| Crystal | Method | Remark | Total energy with respect to the P63/m structure [meV per atom] |
|---|---|---|---|
| gamma-trisilicon tetranitride | PBE+D3(BJ) | doubtful: it includes the strain energy of another functional's geometry | 46.26 |